{"formula": "bare tungsten(110)", "case": "reaction [C4H9S]* + Hf(OiPr)4 → OiPr* + [C4H9S]Hf(OiPr)3 (Hf(OiPr)4 = tetraisopropoxohafnium) at a full inhibitor layer of butanethiol (bound by BuSH → C4H9S* + ½ H2; 6.1 per nm²), less one molecule per cell,, 1.48 nm² periodic slab, gas held at 10 Pa", "xc": "transition-state theory on optB88-vdW//r2SCAN+rVV10", "remark": "not checked against measurements; from a constrained structure, not a true saddle; the final products' energy is unknown; the reference layer relaxed to a lower form; with estimated vibrations", "log10 of the net turnover frequency in s⁻¹ at 150 °C, neglecting competing reactions": -72.0, "log10 of the net turnover frequency in s⁻¹ at 250 °C, neglecting competing reactions": -59.3, "log10 of the net turnover frequency in s⁻¹ at 350 °C, neglecting competing reactions": -50.7}
{"formula": "bare copper(111)", "case": "reaction HfCp(OMe)3 → Hf(C5H5)(OMe)2* + OMe* (HfCp(OMe)3 = (cyclopentadienyl)trimethoxohafnium) at a full inhibitor layer of butanethiol (bound by BuSH → C4H9S* + ½ H2; 6.1 per nm²), less one molecule per cell,, 1.48 nm² periodic slab, gas held at 10 Pa", "xc": "transition-state theory on r2SCAN+rVV10", "remark": "not checked against measurements; a product has no bond to the surface, and might desorb; includes a rearrangement of the surface; the inhibitors move aside, over an unknown barrier; the product can fall back, so it assumes a further step that takes 1 s; with estimated vibrations", "log10 of the net turnover frequency in s⁻¹ at 150 °C, neglecting competing reactions": -30.9, "log10 of the net turnover frequency in s⁻¹ at 250 °C, neglecting competing reactions": -28.1, "log10 of the net turnover frequency in s⁻¹ at 350 °C, neglecting competing reactions": -26.2}
{"formula": "a-HfO2 (6.7 OH/nm²) bearing O-MoOF3* from O-H* + MoOF4 → O-MoOF3* + HF", "case": "reaction MoOF3* + H2 → MoHF3(OH)*, 1.19 nm² periodic slab, gas held at 10 Pa", "xc": "transition-state theory on ωB97M-V//r2SCAN+rVV10", "remark": "not checked against measurements; one patch of a glass that a learned potential made; the precursor's own reaction is doubtful; the product can fall back, so it assumes a further step that takes 1 s; with estimated vibrations", "log10 of the net turnover frequency in s⁻¹ at 150 °C, neglecting competing reactions": -21.3, "log10 of the net turnover frequency in s⁻¹ at 250 °C, neglecting competing reactions": -16.6, "log10 of the net turnover frequency in s⁻¹ at 350 °C, neglecting competing reactions": -15.2, "log10 of the net turnover frequency in s⁻¹ at 450 °C, neglecting competing reactions": -14.5}
{"formula": "bare Rh(111)", "case": "reaction MoF6 → MoF5* + F*, 0.99 nm² cell, gas at 10 Pa", "xc": "transition-state theory on optB88-vdW//r2SCAN+rVV10", "remark": "r2SCAN+rVV10 missed its lab check on sticking probabilities; its electronic state is in doubt; r2SCAN+rVV10's magnetism here may be an artefact; the product can fall back, so it assumes a further step that takes 1 s", "log10 of the net turnover frequency in s⁻¹ at 150 °C, neglecting competing reactions": -4.9, "log10 of the net turnover frequency in s⁻¹ at 250 °C, neglecting competing reactions": -5.9, "log10 of the net turnover frequency in s⁻¹ at 350 °C, neglecting competing reactions": -6.9, "log10 of the net turnover frequency in s⁻¹ at 450 °C, neglecting competing reactions": -7.6}
{"formula": "bare ruthenium(0001)", "case": "reaction Ru(EtCp)2 → C14H17Ru* + H* (by C-H scission; Ru(EtCp)2 = bis(ethylcyclopentadienyl)ruthenium) at a full inhibitor layer of CF3C2H4SH (bound by CF3C2H4SH → C3H4SF3* + ½ H2; 5.7 per nm²), 1.57 nm² periodic slab, gas held at 10 Pa", "xc": "transition-state theory on rev-vdW-DF2//r2SCAN+rVV10", "remark": "not checked against measurements; from a constrained structure, not a true saddle; the final products' energy is unknown; with estimated vibrations", "log10 of the net turnover frequency in s⁻¹ at 150 °C, neglecting competing reactions": -80.4, "log10 of the net turnover frequency in s⁻¹ at 250 °C, neglecting competing reactions": -65.3, "log10 of the net turnover frequency in s⁻¹ at 350 °C, neglecting competing reactions": -55.0}
{"formula": "TiN(111) fully covered by F atoms sitting where the next N layer would be", "case": "reaction F* + Hf(NEtMe)4 → NEtMe* + HfF(NEtMe)3 (Hf(NEtMe)4 = tetrakis(ethylmethylamido)hafnium), 0.93 nm² periodic slab, gas held at 10 Pa", "xc": "transition-state theory on optB88-vdW//r2SCAN+rVV10", "remark": "r2SCAN+rVV10 missed its lab check on sticking probabilities; a higher saddle may lie on the way; a structure isn't fully relaxed; crowded by its periodic images", "log10 of the net turnover frequency in s⁻¹ at 150 °C, neglecting competing reactions": -16.1, "log10 of the net turnover frequency in s⁻¹ at 250 °C, neglecting competing reactions": -14.1, "log10 of the net turnover frequency in s⁻¹ at 350 °C, neglecting competing reactions": -12.8, "log10 of the net turnover frequency in s⁻¹ at 450 °C, neglecting competing reactions": -11.8}
{"formula": "GaN(0001), with OH on three in four of the top Ga atoms and H2O on the rest", "case": "reaction O-H* + MoCl5 → O-MoCl4* + HCl, 1.05 nm² cell, gas at 10 Pa", "xc": "transition-state theory on optB88-vdW//r2SCAN+rVV10", "remark": "r2SCAN+rVV10 missed its lab check on sticking probabilities; a higher saddle may lie on the way; a lower, reacted state exists; includes a surface proton's move; other bonds change too; the polar slab has an unscreened field; the slab has a lower form", "log10 of the net turnover frequency in s⁻¹ at 150 °C, neglecting competing reactions": -0.6, "log10 of the net turnover frequency in s⁻¹ at 250 °C, neglecting competing reactions": 1.9, "log10 of the net turnover frequency in s⁻¹ at 350 °C, neglecting competing reactions": 2.6, "log10 of the net turnover frequency in s⁻¹ at 450 °C, neglecting competing reactions": 1.8}
{"formula": "a-SiO2 with an OH site density of 4.1 sites/nm²", "case": "reaction Mo(CO)6 → Mo(CO)5* + CO at a full inhibitor layer of (dimethylamino)dimethyl(octyl)silane (bound by SiMe2(nOct)(NMe2) + H* → SiC10H23* + C2H7N; 2.8 per nm²), less one molecule per cell,, 1.45 nm² periodic slab, gas held at 10 Pa", "xc": "transition-state theory on optB88-vdW//r2SCAN+rVV10", "remark": "not checked against measurements; one patch of a glass that a learned potential made; the reference layer relaxed to a lower form; the slab has a lower form; with estimated vibrations", "log10 of the net turnover frequency in s⁻¹ at 150 °C, neglecting competing reactions": -10.9, "log10 of the net turnover frequency in s⁻¹ at 250 °C, neglecting competing reactions": -8.9, "log10 of the net turnover frequency in s⁻¹ at 350 °C, neglecting competing reactions": -7.6}
{"formula": "bare cobalt(0001)", "case": "reaction C2H5O* → C2H4O + H* at a full inhibitor layer of ethanol (bound by EtOH → C2H5O* + ½ H2; 5.4 per nm²), 1.47 nm² periodic slab model", "xc": "transition-state theory on optB88-vdW//r2SCAN+rVV10", "remark": "r2SCAN+rVV10 missed its lab check on layers' densities and losses; the loss may only thin the layer", "log10 of the net turnover frequency in s⁻¹ at 150 °C, neglecting competing reactions": 2.0, "log10 of the net turnover frequency in s⁻¹ at 250 °C, neglecting competing reactions": 4.2, "log10 of the net turnover frequency in s⁻¹ at 350 °C, neglecting competing reactions": 5.6, "log10 of the net turnover frequency in s⁻¹ at 450 °C, neglecting competing reactions": 6.7}
{"formula": "wurtzite CoO(0001) with 5.7 bridging OH per nm² (a model of native cobalt oxide)", "case": "reaction [C4H10O3P]* + Ru(tmm)(CO)3 → [C4H10O3P]Ru(tmm)(CO)2* + CO (Ru(tmm)(CO)3 = tricarbonyl(trimethylenemethane)ruthenium) at a full inhibitor layer of butylphosphonic acid (bound by BuPO3H2 → PC4H10O3* + H*; 2.8 per nm²), 1.40 nm² periodic slab, gas held at 10 Pa", "xc": "transition-state theory on r2SCAN+rVV10", "remark": "not checked against measurements; an unconfirmed saddle; with estimated vibrations", "log10 of the net turnover frequency in s⁻¹ at 150 °C, neglecting competing reactions": -16.1, "log10 of the net turnover frequency in s⁻¹ at 250 °C, neglecting competing reactions": -13.2, "log10 of the net turnover frequency in s⁻¹ at 350 °C, neglecting competing reactions": -11.1}
{"formula": "bare molybdenum(110)", "case": "reaction [C4H9S]* + MoCp2H2 → H* + [C4H9S]MoH(C5H5)2 (MoCp2H2 = bis(cyclopentadienyl)dihydridomolybdenum) at a full inhibitor layer of butanethiol (bound by BuSH → C4H9S* + ½ H2; 5.9 per nm²), 1.54 nm² periodic slab, gas held at 10 Pa", "xc": "transition-state theory on rev-vdW-DF2//r2SCAN+rVV10", "remark": "not checked against measurements; a higher saddle may lie on the way; from a constrained structure, not a true saddle; the top may be a constrained point on the way into the layer; with estimated vibrations", "log10 of the net turnover frequency in s⁻¹ at 150 °C, neglecting competing reactions": -56.8, "log10 of the net turnover frequency in s⁻¹ at 250 °C, neglecting competing reactions": -46.2, "log10 of the net turnover frequency in s⁻¹ at 350 °C, neglecting competing reactions": -38.9}
{"formula": "a-InGaZnO4 with an OH site density of 6.9 sites/nm²", "case": "reaction MoOCl4 → MoOCl3* + Cl*, 1.16 nm² periodic slab, gas held at 10 Pa", "xc": "transition-state theory on HSE06-D3(BJ)//r2SCAN+rVV10", "remark": "r2SCAN+rVV10 missed its lab check on sticking probabilities; a higher saddle may lie on the way; includes a rearrangement of the surface; one patch of a glass that a learned potential made; other bonds change too; the adsorbed molecule has a nearly broken bond; the product can fall back, so it assumes a further step that takes 1 s; the product may have a lower form; the slab has a lower form", "log10 of the net turnover frequency in s⁻¹ at 150 °C, neglecting competing reactions": -3.2, "log10 of the net turnover frequency in s⁻¹ at 250 °C, neglecting competing reactions": -2.7, "log10 of the net turnover frequency in s⁻¹ at 350 °C, neglecting competing reactions": -2.3, "log10 of the net turnover frequency in s⁻¹ at 450 °C, neglecting competing reactions": -2.0}
{"formula": "distorted cubic TaN(100), bare", "case": "reaction [C4H12NSi]* + Hf(NMe2)4 → NMe2* + [C4H12NSi]Hf(NMe2)3* (Hf(NMe2)4 = tetrakis(dimethylamido)hafnium) at a full inhibitor layer of bis(dimethylamino)dimethylsilane (bound by SiMe2(NMe2)2 → SiC4H12N* + C2H6N*; 1.3 per nm²), 1.54 nm² periodic slab, gas held at 10 Pa", "xc": "transition-state theory on rev-vdW-DF2//r2SCAN+rVV10", "remark": "not checked against measurements; from a constrained structure, not a true saddle; its electronic state is in doubt; the final products' energy is unknown; the ideal slab's distortion is peculiar to this cell; with estimated vibrations", "log10 of the net turnover frequency in s⁻¹ at 150 °C, neglecting competing reactions": -41.1, "log10 of the net turnover frequency in s⁻¹ at 250 °C, neglecting competing reactions": -34.9, "log10 of the net turnover frequency in s⁻¹ at 350 °C, neglecting competing reactions": -30.7}
{"formula": "NH2/NH-terminated amorphous Si3N4 (4.3 NH2/nm², 4.3 NH/nm²)", "case": "reaction N-H* + APTES → N-Si(OEt)2(C3H8N)* + EtOH (APTES = (3-aminopropyl)triethoxysilane), 1.16 nm² periodic slab, gas held at 10 Pa", "xc": "transition-state theory on r2SCAN+rVV10", "remark": "this method missed its lab check on sticking probabilities; a higher saddle may lie on the way; an unconfirmed saddle; an upper limit; crowded by its periodic images; from a constrained structure, not a true saddle; its edge-sharing tetrahedra may be unusually reactive; one patch of a glass that a learned potential made; the slab has a lower form; with estimated vibrations", "log10 of the net turnover frequency in s⁻¹ at 150 °C, neglecting competing reactions": -6.6, "log10 of the net turnover frequency in s⁻¹ at 250 °C, neglecting competing reactions": -6.2, "log10 of the net turnover frequency in s⁻¹ at 350 °C, neglecting competing reactions": -5.9, "log10 of the net turnover frequency in s⁻¹ at 450 °C, neglecting competing reactions": -5.7}
{"formula": "clean (001) surface of C54-type TiSi2", "case": "reaction Si(nPr)(OMe)3 → C6H15O3Si* + H* (by C-H scission; Si(nPr)(OMe)3 = trimethoxy(propyl)silane), 1.57 nm² periodic slab, gas held at 10 Pa", "xc": "transition-state theory on r2SCAN+rVV10", "remark": "this method missed its lab check on sticking probabilities; a lower, reacted state exists; assumes that the H is carried off; includes a rearrangement of the surface; the slab has a lower form", "log10 of the net turnover frequency in s⁻¹ at 150 °C, neglecting competing reactions": -0.2, "log10 of the net turnover frequency in s⁻¹ at 250 °C, neglecting competing reactions": 2.3, "log10 of the net turnover frequency in s⁻¹ at 350 °C, neglecting competing reactions": 3.8, "log10 of the net turnover frequency in s⁻¹ at 450 °C, neglecting competing reactions": 3.5}
{"formula": "O-MoF5*-bearing amorphous MoO3 surface (4.1 OH per nm², representing native MoOx) formed by O-H* + MoF6 → O-MoF5* + HF", "case": "reaction MoF5* + H2 → MoHF4* + HF, 1.46 nm² periodic slab, gas held at 10 Pa", "xc": "transition-state theory on ωB97M-V//r2SCAN+rVV10", "remark": "not checked against measurements; from a constrained structure, not a true saddle; one patch of a glass that a learned potential made; the precursor's own reaction is doubtful; with estimated vibrations", "log10 of the net turnover frequency in s⁻¹ at 150 °C, neglecting competing reactions": -14.6, "log10 of the net turnover frequency in s⁻¹ at 250 °C, neglecting competing reactions": -11.1, "log10 of the net turnover frequency in s⁻¹ at 350 °C, neglecting competing reactions": -8.6, "log10 of the net turnover frequency in s⁻¹ at 450 °C, neglecting competing reactions": -6.9}
{"formula": "a-Al2O3 with an OH site density of 7.2 sites/nm²", "case": "reaction acetone → acetone* (bound by its C and its O, with one of the surface's OH pulled off it and onto the C in the product's settled form), 1.11 nm² periodic slab, gas held at 10 Pa", "xc": "transition-state theory on r2SCAN+rVV10", "remark": "this method missed its lab check on sticking probabilities; a lower path may exist; includes a surface proton's move; one patch of a glass that a learned potential made; the product can fall back, so it assumes a further step that takes 1 s; the slab has a lower form", "log10 of the net turnover frequency in s⁻¹ at 150 °C, neglecting competing reactions": -6.8, "log10 of the net turnover frequency in s⁻¹ at 250 °C, neglecting competing reactions": -8.4, "log10 of the net turnover frequency in s⁻¹ at 350 °C, neglecting competing reactions": -9.5, "log10 of the net turnover frequency in s⁻¹ at 450 °C, neglecting competing reactions": -10.3}
{"formula": "disordered RuO2 layer on Ru(0001), with 3.8 OH per nm² (a model of ruthenium's native oxide)", "case": "reaction O-H* + Ru(EtCp)2 → O-Ru(EtCp)* + EtCpH (Ru(EtCp)2 = bis(ethylcyclopentadienyl)ruthenium) at a full inhibitor layer of acetylacetone (enol) (bound by Hacac + OH* → C5H7O2* + H2O; 2.5 per nm²), less one molecule per cell,, 1.57 nm² periodic slab, gas held at 10 Pa", "xc": "transition-state theory on r2SCAN+rVV10", "remark": "not checked against measurements; from a constrained structure, not a true saddle; its electronic state is in doubt; one patch of a glass that a learned potential made; with estimated vibrations", "log10 of the net turnover frequency in s⁻¹ at 150 °C, neglecting competing reactions": -15.1, "log10 of the net turnover frequency in s⁻¹ at 250 °C, neglecting competing reactions": -12.3, "log10 of the net turnover frequency in s⁻¹ at 350 °C, neglecting competing reactions": -10.6}